First-principles data

- BaIr2GaSn(100) slab in P4/nmm, 4.4 Å slab: WC (remark: doubtful) density of states N(E) averaged over approximately E_F ± 0.2 eV 0.483 states/eV per atom
- V4InC2As(11-20) slab in P-6m2, 7.6 Å slab: DFT (r2SCAN) density of states N(E) averaged over approximately E_F ± 0.2 eV 0.787 states/eV per atom